DFT results

rhombohedral perovskite LaAlO3, Sr–vacancy defect pair (SrLa–VLa); HSE06 (remark: Sr_La–v_La(0) has rearranged away from the named sites; the host may rearrange around Sr_La–v_La(0)); binding energy (positive if they attract) (between neutral defects): 1.03 eV
W5Mo(001) surface (Cmmm), terminated by 3 W over W2Mo; r2SCAN; work function: 4.87 eV